First-principles data

crystal & case & functional & remark & result \\
\hline
vanadium at the Σ7 (21$\bar{3}$0)[0001] symmetric tilt grain boundary in hcp ruthenium & substituting for Ru 2.3 Å from the boundary plane, one solute atom per 0.61 nm² & DFT-r2SCAN & this method missed its lab check & E$_{seg}$ relative to a substitutional site in bulk Ru (negative if bound) -0.16 eV \\
interfacial Ni in the Ru(0001)/N-TiN(111) coincidence interface (N-terminated TiN) & substituting on the most compressed Ru site, one solute atom per 1.01 nm², matched at 16:13 surface cells, rotated by 13.9°, TiN strained by 0.3% and 0.3% & DFT-r2SCAN & not checked against measurements; an idealized interface, with no sites tried inside the TiN & E$_{seg}$ relative to a substitutional site in bulk Ru (negative if bound) -0.31 eV \\
Hf at the coincidence boundary between Ru (0001) and trigonal α-quartz SiO$_{2}$ (0001) terminated by O & one solute atom per 0.82 nm², matched at 13:4 surface cells, rotated by 13.9°, SiO2 strained by -0.9% and -0.9% & RPBE & not checked against measurements; an idealized interface, with no sites tried inside the SiO2 & segregation energy at the most stable site, relative to a substitutional site in bulk Ru (negative = favorable segregation) -3.44 eV \\
F at the Ru(0001)/bilayer graphene coincidence interface & one solute atom per 0.82 nm², matched at 13:16 surface cells, rotated by 13.9°, graphene strained by -1% and -1% & r²SCAN+rVV10 & not checked against measurements; an idealized interface, with no sites tried inside the graphene & segregation energy at the most stable site, relative to a substitutional site in bulk Ru (negative = favorable segregation) -3.42 eV \\
S at the coincidence interface of Ru(0001) with Ta-terminated WC-type TaN(0001) & one solute atom per 1.01 nm², matched at 16:13 surface cells, rotated by 13.9°, TaN strained by 2.2% and 2.2% & DFT-PBEsol & not checked against measurements; an idealized interface, with no sites tried inside the TaN & segregation energy at the most stable site, relative to a substitutional site in bulk Ru (negative = favorable segregation) -1.83 eV \\
germanium segregated at the Ru(0001)∥Si-terminated 3C-SiC(111) coincidence interface & substituting on the most compressed Ru site, one solute atom per 0.76 nm², matched at 4:3 surface cells, rotated by 30°, SiC strained by 1.4% and 1.4% & DFT-r2SCAN & not checked against measurements; an idealized interface, with no sites tried inside the SiC & E$_{seg}$ relative to a substitutional site in bulk Ru (negative if bound) 0.12 eV \\
Mg-segregated Ru(0001)/wz-AlN(000$\bar{1}$) coincidence interface, N-terminated & one solute atom per 0.76 nm², matched at 4:3 surface cells, rotated by 30°, AlN strained by 0.5% and 0.5% & DFT-r2SCAN & not checked against measurements; an idealized interface, with no sites tried inside the AlN & segregation energy at the most stable site, relative to a substitutional site in bulk Ru (negative = favorable segregation) -1.82 eV \\